Relaxed structures from a DFT study of Cu on Si's site at the Lomer edge dislocation in Si (Fd-3m)

They can include metastable forms and reference structures, such as a clean host or a free molecule. Learned potentials proposed many of the starting structures, and made any amorphous part.

The defect in the dipole's cell (CuSi559, charge -1), relaxed in r2SCAN:
560
Lattice="19.118 -19.3038 -1.9265 19.1181 19.3038 1.9234 0 0 15.3992" pbc="T T T"
Si 19.196 -17.244 -0.003
Si 21.213 -15.861 -0.004
Si 17.385 -15.838 -0.004
Si 15.894 -11.673 -0.003
Si 19.628 -11.73 -0.004
Si 23.468 -11.723 -0.005
Si 12.121 -11.561 -0.003
Si 25.447 -10.356 -0.005
Si 14.044 -10.294 -0.003
Si 17.784 -10.308 -0.004
Si 21.551 -10.333 -0.005
Si 8.273 -6.476 -0.001
Si 12.113 -6.475 -0.003
Si 15.83 -6.301 -0.003
Si 19.547 -6.162 -0.006
Si 23.408 -6.137 -0.007
Si 27.356 -6.016 -0.006
Si 31.278 -6.032 -0.004
Si 10.193 -5.24 -0.002
Si 6.49 -5.025 -0.001
Si 13.896 -5.023 -0.003
Si 17.582 -4.803 -0.005
Si 21.413 -4.762 -0.007
Si 25.298 -4.706 -0.007
Si 33.342 -4.737 -0.004
Si 29.328 -4.563 -0.004
Si 9.004 -1.243 -0.002
Si 11.386 -1.244 -0.002
Si 5.41 -0.764 -0.001
Si 14.982 -0.758 -0.003
Si 1.541 -0.707 -0.001
Si 18.87 -0.677 -0.006
Si 35.906 -0.664 -0.004
Si 26.643 -0.606 -0.003
Si 31.965 -0.544 -0.003
Si 22.829 -0.41 -0.038
Si 18.849 -18.589 1.922
Si 17.577 -14.48 1.921
Si 21.393 -14.489 1.921
Si 19.529 -13.1 1.92
Si 23.394 -13.127 1.92
Si 15.823 -12.987 1.922
Si 10.187 -9.024 1.92
Si 14.048 -9.008 1.921
Si 17.789 -8.968 1.919
Si 21.555 -8.938 1.917
Si 25.45 -8.918 1.918
Si 29.312 -8.917 1.919
Si 8.259 -7.753 1.923
Si 12.118 -7.754 1.921
Si 15.892 -7.617 1.92
Si 19.634 -7.54 1.915
Si 23.472 -7.548 1.915
Si 27.378 -7.468 1.917
Si 10.195 -3.993 1.923
Si 6.584 -3.723 1.924
Si 13.807 -3.721 1.923
Si 17.401 -3.442 1.916
Si 21.266 -3.346 1.886
Si 25.194 -3.297 1.913
Si 33.47 -3.338 1.922
Si 29.336 -3.119 1.938
Si 8.506 -2.478 1.923
Si 11.884 -2.478 1.923
Si 4.988 -2.099 1.924
Si 15.404 -2.094 1.921
Si 19.21 -2.026 1.913
Si 35.574 -2.019 1.921
Si 23.123 -1.894 1.863
Si 27.124 -1.895 1.906
Si 31.576 -1.897 1.923
Si 7.936 1.899 1.923
Si 12.443 1.898 1.922
Si 3.936 2.026 1.923
Si 16.442 2.03 1.922
Si 23.991 1.966 1.886
Si 20.292 2.088 1.926
Si 34.516 2.103 1.92
Si 27.607 2.444 1.899
Si 30.994 2.48 1.921
Si 10.189 3.115 1.922
Si 6.041 3.348 1.922
Si 14.336 3.347 1.922
Si 18.275 3.452 1.926
Si 25.626 3.601 1.897
Si 32.916 3.724 1.923
Si 29.284 3.974 1.919
Si 8.255 7.493 1.922
Si 12.127 7.489 1.922
Si 16.033 7.574 1.923
Si 19.875 7.56 1.921
Si 23.61 7.606 1.92
Si 27.365 7.718 1.917
Si 10.193 8.935 1.922
Si 14.056 8.939 1.923
Si 17.955 8.957 1.922
Si 21.725 8.975 1.923
Si 25.451 8.997 1.922
Si 29.297 8.993 1.92
Si 23.681 12.99 1.922
Si 16.113 13.139 1.923
Si 19.978 13.107 1.923
Si 18.116 14.498 1.923
Si 21.93 14.486 1.923
Si 22.126 3.464 1.954
Si 19.197 -17.244 3.847
Si 21.214 -15.861 3.846
Si 17.388 -15.837 3.847
Si 15.894 -11.672 3.846
Si 19.628 -11.73 3.844
Si 23.468 -11.722 3.844
Si 12.121 -11.561 3.845
Si 25.447 -10.356 3.843
Si 14.044 -10.293 3.846
Si 17.784 -10.308 3.843
Si 21.551 -10.333 3.842
Si 8.273 -6.478 3.849
Si 12.11 -6.481 3.849
Si 15.83 -6.302 3.844
Si 19.551 -6.156 3.827
Si 23.403 -6.141 3.838
Si 27.354 -6.021 3.842
Si 10.192 -5.241 3.848
Si 6.491 -5.027 3.849
Si 13.894 -5.027 3.847
Si 17.582 -4.802 3.84
Si 21.418 -4.752 3.816
Si 25.293 -4.715 3.831
Si 33.341 -4.737 3.847
Si 29.331 -4.579 3.85
Si 9.002 -1.244 3.848
Si 11.384 -1.244 3.848
Si 5.41 -0.764 3.849
Si 14.975 -0.762 3.846
Si 1.54 -0.707 3.848
Si 18.851 -0.696 3.845
Si 35.904 -0.663 3.846
Si 22.733 -0.648 3.848
Si 26.663 -0.545 3.829
Si 31.962 -0.54 3.845
Si 7.544 0.547 3.848
Si 12.838 0.547 3.847
Si 3.603 0.671 3.848
Si 16.781 0.674 3.845
Si 20.66 0.725 3.838
Si 34.095 0.77 3.846
Si 28.118 1.243 3.843
Si 30.5 1.246 3.846
Si 10.189 4.578 3.847
Si 6.167 4.747 3.847
Si 14.212 4.745 3.848
Si 25.586 4.961 3.814
Si 33.014 5.027 3.846
Si 29.302 5.227 3.84
Si 8.228 6.043 3.846
Si 12.151 6.041 3.847
Si 16.102 6.174 3.85
Si 23.682 6.292 3.845
Si 27.363 6.433 3.835
Si 31.222 6.466 3.844
Si 17.955 10.348 3.847
Si 21.724 10.314 3.846
Si 25.455 10.285 3.845
Si 14.058 10.373 3.848
Si 16.039 11.737 3.848
Si 19.881 11.739 3.848
Si 23.613 11.676 3.847
Si 12.135 11.825 3.848
Si 22.119 15.843 3.848
Si 18.296 15.869 3.848
Si 20.312 17.252 3.847
Si 31.283 -6.039 3.852
Si 24.53 0.802 3.865
Si 18.101 4.818 3.85
Si 21.906 4.828 3.857
Si 19.964 6.207 3.856
Si 18.849 -18.589 5.772
Si 17.579 -14.479 5.771
Si 21.394 -14.488 5.771
Si 19.53 -13.098 5.77
Si 23.394 -13.126 5.769
Si 15.826 -12.984 5.773
Si 10.181 -9.035 5.777
Si 14.047 -9.009 5.771
Si 17.79 -8.965 5.763
Si 21.553 -8.94 5.766
Si 25.448 -8.92 5.767
Si 29.311 -8.918 5.769
Si 8.26 -7.754 5.775
Si 12.113 -7.761 5.774
Si 15.891 -7.617 5.769
Si 23.469 -7.55 5.763
Si 19.636 -7.536 5.756
Si 27.376 -7.471 5.766
Si 10.191 -3.994 5.773
Si 6.582 -3.724 5.774
Si 13.802 -3.724 5.772
Si 17.389 -3.452 5.768
Si 21.217 -3.423 5.766
Si 25.166 -3.332 5.765
Si 33.464 -3.338 5.771
Si 29.314 -3.108 5.768
Si 8.503 -2.478 5.772
Si 11.88 -2.479 5.773
Si 4.986 -2.099 5.774
Si 15.397 -2.097 5.77
Si 19.197 -2.044 5.767
Si 23.057 -2.012 5.763
Si 35.57 -2.017 5.771
Si 27.059 -1.883 5.762
Si 31.569 -1.891 5.77
Si 7.936 1.899 5.772
Si 12.445 1.898 5.772
Si 3.936 2.026 5.773
Si 16.447 2.026 5.771
Si 20.306 2.06 5.768
Si 24.1 2.095 5.792
Si 34.52 2.104 5.77
Si 27.619 2.476 5.769
Si 30.999 2.479 5.771
Si 10.19 3.115 5.772
Si 6.042 3.348 5.772
Si 14.339 3.346 5.772
Si 18.288 3.442 5.77
Si 22.116 3.465 5.776
Si 25.694 3.718 5.776
Si 32.921 3.726 5.772
Si 29.307 3.991 5.772
Si 8.254 7.493 5.771
Si 12.127 7.49 5.772
Si 16.032 7.575 5.774
Si 19.87 7.571 5.777
Si 23.615 7.611 5.768
Si 27.367 7.722 5.761
Si 10.192 8.935 5.771
Si 14.055 8.939 5.773
Si 17.95 8.964 5.776
Si 21.726 8.978 5.771
Si 25.455 9.002 5.772
Si 29.298 8.995 5.766
Si 23.682 12.989 5.773
Si 16.113 13.14 5.773
Si 19.979 13.106 5.773
Si 18.116 14.497 5.773
Si 21.931 14.485 5.773
Si 19.197 -17.244 7.697
Si 21.214 -15.86 7.696
Si 17.388 -15.836 7.696
Si 15.898 -11.667 7.697
Si 19.628 -11.728 7.695
Si 23.467 -11.722 7.694
Si 12.122 -11.56 7.702
Si 25.446 -10.356 7.694
Si 14.045 -10.291 7.699
Si 17.789 -10.299 7.694
Si 21.55 -10.331 7.694
Si 8.271 -6.478 7.7
Si 12.108 -6.48 7.698
Si 15.825 -6.306 7.696
Si 19.531 -6.184 7.692
Si 23.398 -6.154 7.693
Si 27.351 -6.026 7.693
Si 31.275 -6.031 7.695
Si 10.19 -5.241 7.698
Si 6.49 -5.026 7.699
Si 13.891 -5.027 7.697
Si 17.576 -4.809 7.694
Si 21.393 -4.798 7.691
Si 25.29 -4.728 7.692
Si 33.338 -4.735 7.697
Si 29.316 -4.565 7.695
Si 9.001 -1.244 7.697
Si 11.383 -1.245 7.698
Si 5.409 -0.764 7.698
Si 14.974 -0.763 7.695
Si 1.539 -0.707 7.698
Si 18.848 -0.703 7.694
Si 22.725 -0.661 7.687
Si 35.903 -0.663 7.696
Si 26.667 -0.544 7.696
Si 31.96 -0.54 7.696
Si 7.544 0.547 7.697
Si 12.838 0.547 7.696
Si 3.603 0.671 7.698
Si 16.781 0.672 7.695
Si 20.657 0.716 7.692
Si 24.533 0.768 7.7
Si 34.095 0.77 7.696
Si 28.119 1.249 7.698
Si 30.502 1.249 7.698
Si 10.19 4.578 7.696
Si 6.167 4.748 7.696
Si 14.214 4.745 7.696
Si 18.108 4.811 7.695
Si 21.922 4.818 7.699
Si 25.607 5.018 7.704
Si 33.017 5.029 7.697
Si 29.31 5.235 7.698
Si 8.228 6.044 7.696
Si 12.152 6.041 7.696
Si 16.107 6.17 7.696
Si 19.972 6.2 7.698
Si 23.68 6.306 7.699
Si 27.387 6.467 7.701
Si 31.229 6.472 7.697
Si 21.728 10.312 7.699
Si 25.457 10.284 7.699
Si 14.058 10.372 7.699
Si 17.952 10.354 7.699
Si 16.037 11.74 7.699
Si 19.883 11.737 7.699
Si 23.615 11.675 7.698
Si 12.136 11.821 7.7
Si 22.117 15.843 7.698
Si 18.292 15.87 7.698
Si 20.309 17.252 7.697
Si 18.849 -18.589 9.621
Si 17.577 -14.479 9.622
Si 21.393 -14.488 9.62
Si 19.529 -13.098 9.62
Si 23.393 -13.126 9.62
Si 15.825 -12.984 9.621
Si 10.187 -9.024 9.63
Si 14.049 -9.007 9.624
Si 17.79 -8.966 9.626
Si 21.553 -8.94 9.621
Si 25.448 -8.921 9.62
Si 29.311 -8.919 9.619
Si 8.259 -7.753 9.626
Si 12.118 -7.754 9.625
Si 15.893 -7.616 9.624
Si 23.469 -7.551 9.622
Si 19.635 -7.538 9.628
Si 27.376 -7.472 9.62
Si 10.191 -3.994 9.623
Si 6.582 -3.723 9.623
Si 13.802 -3.723 9.621
Si 17.388 -3.453 9.62
Si 21.215 -3.426 9.615
Si 25.166 -3.333 9.618
Si 33.463 -3.338 9.621
Si 29.314 -3.109 9.622
Si 8.503 -2.478 9.623
Si 11.88 -2.479 9.623
Si 4.986 -2.099 9.623
Si 15.397 -2.097 9.62
Si 19.196 -2.045 9.62
Si 23.055 -2.016 9.608
Si 35.57 -2.017 9.621
Si 27.06 -1.885 9.628
Si 31.568 -1.891 9.622
Si 7.936 1.899 9.622
Si 12.445 1.898 9.621
Si 3.936 2.026 9.622
Si 16.446 2.026 9.62
Si 20.305 2.059 9.617
Si 24.098 2.092 9.609
Si 34.519 2.104 9.621
Si 27.619 2.474 9.628
Si 30.999 2.479 9.626
Si 10.19 3.115 9.621
Si 6.041 3.348 9.621
Si 14.339 3.346 9.621
Si 18.287 3.442 9.62
Si 22.115 3.464 9.621
Si 25.693 3.715 9.631
Si 32.92 3.726 9.622
Si 29.307 3.99 9.625
Si 8.253 7.493 9.621
Si 12.127 7.489 9.621
Si 16.034 7.573 9.62
Si 19.871 7.569 9.62
Si 23.616 7.608 9.631
Si 27.363 7.714 9.645
Si 10.191 8.934 9.621
Si 14.057 8.936 9.62
Si 17.951 8.962 9.62
Si 21.727 8.975 9.627
Si 25.455 9 9.627
Si 29.296 8.99 9.633
Si 23.681 12.989 9.623
Si 16.11 13.141 9.624
Si 19.977 13.107 9.623
Si 18.114 14.498 9.622
Si 21.929 14.485 9.623
Si 19.196 -17.244 11.546
Si 21.213 -15.861 11.545
Si 17.385 -15.838 11.546
Si 15.894 -11.673 11.548
Si 19.628 -11.73 11.546
Si 23.468 -11.722 11.545
Si 25.447 -10.356 11.545
Si 14.044 -10.293 11.548
Si 17.784 -10.308 11.548
Si 21.551 -10.333 11.546
Si 8.273 -6.476 11.55
Si 12.113 -6.475 11.549
Si 15.83 -6.301 11.549
Si 23.403 -6.144 11.547
Si 27.355 -6.023 11.544
Si 31.283 -6.04 11.538
Si 10.192 -5.24 11.548
Si 6.49 -5.025 11.549
Si 13.896 -5.023 11.548
Si 17.582 -4.802 11.549
Si 33.341 -4.738 11.545
Si 29.331 -4.58 11.54
Si 9.001 -1.243 11.547
Si 11.383 -1.244 11.547
Si 5.41 -0.764 11.548
Si 14.974 -0.762 11.545
Si 1.54 -0.707 11.548
Si 18.848 -0.697 11.543
Si 22.727 -0.658 11.522
Si 35.903 -0.663 11.545
Si 31.962 -0.54 11.547
Si 7.544 0.547 11.547
Si 12.838 0.547 11.546
Si 3.603 0.671 11.547
Si 16.779 0.674 11.545
Si 20.657 0.723 11.545
Si 24.527 0.788 11.532
Si 34.095 0.77 11.545
Si 10.188 4.578 11.546
Si 6.166 4.748 11.546
Si 14.211 4.745 11.546
Si 18.099 4.818 11.541
Si 21.907 4.823 11.542
Si 33.015 5.029 11.546
Si 8.228 6.044 11.546
Si 12.15 6.041 11.546
Si 16.101 6.174 11.544
Si 19.964 6.204 11.542
Si 17.955 10.348 11.548
Si 21.724 10.314 11.55
Si 14.059 10.37 11.544
Si 16.039 11.736 11.547
Si 19.881 11.738 11.548
Si 23.614 11.676 11.549
Si 12.137 11.82 11.543
Si 22.117 15.843 11.547
Si 18.292 15.87 11.547
Si 20.309 17.252 11.547
Si 12.121 -11.561 11.55
Si 19.548 -6.161 11.556
Si 21.414 -4.76 11.563
Si 25.294 -4.719 11.551
Si 26.665 -0.55 11.563
Si 28.116 1.241 11.553
Si 30.499 1.245 11.55
Si 25.577 4.942 11.603
Si 29.302 5.226 11.556
Si 23.683 6.287 11.556
Si 27.356 6.421 11.572
Si 31.222 6.467 11.55
Si 25.455 10.285 11.551
Si 22.12 3.459 13.448
Si 18.85 -18.59 13.471
Si 17.577 -14.48 13.471
Si 21.393 -14.489 13.47
Si 19.529 -13.1 13.47
Si 23.393 -13.127 13.47
Si 15.822 -12.988 13.472
Si 10.186 -9.024 13.474
Si 14.049 -9.007 13.472
Si 17.789 -8.968 13.472
Si 21.555 -8.939 13.47
Si 25.45 -8.919 13.47
Si 29.312 -8.918 13.47
Si 8.258 -7.753 13.474
Si 12.118 -7.754 13.473
Si 15.892 -7.617 13.472
Si 19.634 -7.54 13.473
Si 23.472 -7.548 13.471
Si 27.378 -7.469 13.471
Si 10.194 -3.992 13.473
Si 6.584 -3.722 13.473
Si 13.807 -3.719 13.472
Si 17.4 -3.442 13.472
Si 21.257 -3.358 13.49
Si 25.193 -3.303 13.468
Si 33.47 -3.339 13.47
Si 29.335 -3.12 13.453
Si 8.505 -2.477 13.473
Si 11.883 -2.477 13.472
Si 4.987 -2.098 13.473
Si 15.404 -2.093 13.471
Si 19.208 -2.028 13.474
Si 35.574 -2.019 13.47
Si 23.112 -1.916 13.497
Si 27.123 -1.897 13.487
Si 31.576 -1.897 13.47
Si 7.935 1.899 13.472
Si 12.442 1.898 13.471
Si 23.972 1.937 13.517
Si 3.935 2.026 13.472
Si 16.439 2.029 13.469
Si 20.283 2.088 13.457
Si 34.515 2.104 13.471
Si 27.608 2.439 13.5
Si 30.992 2.48 13.476
Si 10.188 3.115 13.471
Si 6.041 3.348 13.471
Si 14.334 3.347 13.471
Si 18.27 3.453 13.464
Si 25.617 3.576 13.53
Si 32.915 3.725 13.469
Si 29.282 3.974 13.478
Si 8.254 7.493 13.471
Si 12.127 7.489 13.471
Si 16.033 7.574 13.471
Si 19.875 7.559 13.475
Si 23.61 7.606 13.478
Si 27.365 7.718 13.482
Si 10.192 8.935 13.471
Si 14.056 8.938 13.471
Si 17.955 8.956 13.474
Si 21.725 8.975 13.474
Si 25.451 8.997 13.475
Si 29.297 8.992 13.475
Si 23.681 12.99 13.473
Si 16.113 13.139 13.472
Si 19.977 13.107 13.473
Si 18.115 14.498 13.472
Si 21.929 14.486 13.472
Si 7.545 0.547 15.397
Si 12.842 0.548 15.396
Si 3.604 0.671 15.398
Si 16.788 0.681 15.395
Si 20.667 0.774 15.389
Cu 24.741 0.805 15.411
Si 34.096 0.766 15.395
Si 28.12 1.172 15.4
Si 30.504 1.241 15.399
Si 10.189 4.578 15.396
Si 6.167 4.747 15.396
Si 14.212 4.745 15.396
Si 18.102 4.816 15.396
Si 21.924 4.791 15.4
Si 25.579 4.955 15.405
Si 33.013 5.025 15.396
Si 29.302 5.226 15.398
Si 8.228 6.043 15.396
Si 12.151 6.041 15.396
Si 16.104 6.173 15.397
Si 19.98 6.186 15.398
Si 23.675 6.285 15.398
Si 27.36 6.426 15.399
Si 31.222 6.465 15.396
Si 17.954 10.348 15.397
Si 21.724 10.313 15.398
Si 25.454 10.285 15.398
Si 14.057 10.373 15.396
Si 16.039 11.737 15.397
Si 19.881 11.738 15.397
Si 23.613 11.676 15.397
Si 12.135 11.824 15.396
Si 22.119 15.843 15.397
Si 18.295 15.87 15.397
Si 20.311 17.252 15.396
